Q: What does MACE-MPA-0 (machine-learned potential) give for CeSnO4 (P4/mmm) (1 + 1 superlattice)?
A: The energy of formation is -2.52 eV per atom.